formula & system & functional & remark & result \\
\hline
one boron atom introduced into the amorphous Al$_{60}$Ti$_{40}$ structure & in one cell, at the most stable site, with nearby atoms Al 2.18, Al 2.23, Ti 2.34, Ti 2.38, Ti 2.41, Al 2.42, Ti 2.42, Al 2.44 Å away & r2SCAN & a most stable site has a host atom moved to another place, and a lower one may have been missed; a learned potential made the glass & vibrational frequency ν$_{min}$ of B (lowest of 3 modes, fixed host) 328 1/cm; rigid-host ν$_{vib}$(B) for the middle of the three modes 426 1/cm; wavenumber of the highest of three localised boron modes in a rigid host 548 1/cm \\
interstitial B in the subsurface of Al/Co-terminated CoAl(110) & energetically most favourable site up to 2.15 Å into the slab, at 1.5 B atoms per square nanometre & rev-vdW-DF2 & run without spin, though it may be magnetic; a host atom moved far off its site & vibrational wavenumber of B in the frozen host (lowest of its three modes) 295 1/cm; middle of three vibrational eigenfrequencies with only the B atom free to move 412 1/cm; wavenumber ν̃ of the highest of three localised boron vibrations in a static lattice 657 1/cm \\
B in a subsurface interstitial site below the Ni-terminated (100) face of Ni$_2$Si in the δ phase & axes b < a < c, 1.9 B atoms/nm², most stable site 2.15 to 4.3 Å deep & rev-vdW-DF2 & a host atom moved far off its site; metastable, as a structure with a displaced host atom lies lower & vibrational wavenumber of B in the frozen host (lowest of its three modes) 370 1/cm; middle of three vibrational eigenfrequencies with only the B atom free to move 386 1/cm; wavenumber ν̃ of the highest of three localised boron vibrations in a static lattice 545 1/cm \\